Simulation summary

compound & functional & ΔH_298K for the reaction [eV] \\
\hline
reaction WOF4(g) + H2(g) + 4/3 NH3(g) → W(s) + 2/3 N2(g) + H2O(g) + 4 HF(g) & CCSD(T) with measured sublimation enthalpies & 2.11 \\